Compound & Method & Length of the Zn-Cl bond to the dissociating ligand before dissociation [angstrom] & Total Wiberg-Mayer bond order to the leaving ligand & Relaxed force constant of the bond that breaks [N/m] & QTAIM charge of the leaving ligand in the reactant [e] & Unrelaxed electronic dissociation energy [kJ mol⁻¹] \\
\hline
gas-phase reaction ZnCl(OMe) → Zn(OMe) + Cl & PBE0-D3(BJ) & 2.065 & 0.52 & 270 & -0.56 & 438 \\
gas-phase reaction ZnCl(OSiH3) → Zn(OSiH3) + Cl & PBE0-D3(BJ) & 2.059 & 0.54 & 277 & -0.55 & 438 \\